Simulation summary

Q: What does HSE06 give for Cr in an interstitial position complexed with substitutional Al in Si (silicon) (charge 0, spin 5/2, about C3v symmetry, nucleus: Al with 4 Si at 2.36 to 2.49 Å and 1 Cr at 2.51 Å, part of the defect, 2.51 Å from the atom with the most spin)?
A: The ²⁷Al CQ is -11.7 MHz, the electric field gradient asymmetry parameter is 0.00, the net spin within the atom's Voronoi cell is 0.077 electrons, the s contribution to the site's PAW-sphere spin magnetisation is -0.004 electrons, the Np↑ − Np↓ in the atom's PAW sphere is 0.014 electrons and the d contribution to the site's PAW-sphere spin magnetisation is 0.005 electrons.